Calculated properties

## Al4In2PAs5 [Pm]
DFT-PBEsol results
mh* (harmonic average over directions): 0.192 m0
ΔE_mix vs. Pm In6PAs5 and Pm Al6PAs5: 11.51 meV/atom

## BN [P-6m2], free-standing 2D crystal, 1 layer
GLLB-SC results
mh* (harmonic average over directions): 0.807 m0

## SiV2MoO10 [P-4]
LDA+U results
remark: doubtful
mh* (harmonic average over directions): 3.114 m0

## Ge4S2SeTe [Pm], sheet, 1 layer
DFT (LDA) results
mh* (harmonic average over directions): 0.412 m0

## Sn3SSe5, sheet
PBEsol+D3(BJ) results
mh* (harmonic average over directions): 0.385 m0

## KBiO3 [R-3]
DFT-PBE results
remark: doubtful
mh* (harmonic average over directions): 4.425 m0

## Sr2AlNbO6 [P4/mmm]
DFT-r2SCAN results
remark: doubtful
mh* (harmonic average over directions): 1.378 m0

## Cd2ZnSeTe2 [Imm2]
DFT (LDA) results
mh* (harmonic average over directions): 0.100 m0

## WMoSSe3 [Pmn21], sheet, 3 layers
r2SCAN+D3(BJ) results
mh* (harmonic average over directions): 1.098 m0

## WTeS [C2/m], free-standing 2D crystal, 2 layers
vdW-DF2 results
mh* (harmonic average over directions): 1.253 m0

## Sc2Zn2AlInO8 [Cm]
DFT-PBE results
remark: doubtful
mh* (harmonic average over directions): 0.877 m0

## InGa2Se2S [Cm], free-standing 2D crystal, 2 layers
DFT-PBE results
mh* (harmonic average over directions): 3.999 m0

## Cs2NbSbO6 [Fm-3m]
DFT (LDA) results
remark: doubtful
mh* (harmonic average over directions): 0.859 m0

## MgZnBr4 [C2/m]
PBE+D3(BJ) results
remark: doubtful
mh* (harmonic average over directions): 1.074 m0

## Pb2SnGeS4 [Pm]
DFT (LDA) results
mh* (harmonic average over directions): 0.612 m0

## Ge3C5 [P-43m]
GFN1-xTB (tight binding) results
mh* (harmonic average over directions): 0.578 m0
G_VRH: 142.4 GPa
isotropic Young's modulus in the Voigt–Reuss–Hill (VRH) scheme: 350.0 GPa
largest normal-mode wavenumber at the simulation cell's Brillouin-zone center: 825.2 cm^-1
alloy formation energy referenced to the Fd-3m phases of carbon and germanium: 1171 meV/atom
Hill-averaged Poisson ratio: 0.229

## GeBi2Te4 [R3m]
vdW-DF-C09 results
mh* (harmonic average over directions): 0.185 m0

## ScAlPb4Nb2O12 [Amm2]
DFT-PBEsol results
remark: doubtful
mh* (harmonic average over directions): 0.513 m0

## In3GaP4 [Cm]
PBE+D4 results
mh* (harmonic average over directions): 0.141 m0

## GeO2 [P6_322]
r2SCAN+rVV10 results
mh* (harmonic average over directions): 2.540 m0

## Al4TeSSe2 [P3m1]
r2SCAN+D4 results
mh* (harmonic average over directions): 0.322 m0
G_VRH: 17.50 GPa
isotropic Young's modulus in the Voigt–Reuss–Hill (VRH) scheme: 43.55 GPa
largest normal-mode wavenumber at the simulation cell's Brillouin-zone center: 463.3 cm^-1
ΔE_mix vs. P-6m2 Al2TeSe and P-6m2 Al2SSe: 23.62 meV/atom

## HfSnGe2O8 [I-4]
DFT-PBE results
remark: doubtful
mh* (harmonic average over directions): 1.204 m0

## SnSi5C6 [Pm]
DFT-r2SCAN results
mh* (harmonic average over directions): 0.552 m0

## SnPtS2Se2 [C2/m]
PBE+D3(BJ) results
remark: doubtful: the gap is so narrow that the bands may be inverted
mh* (harmonic average over directions): 0.357 m0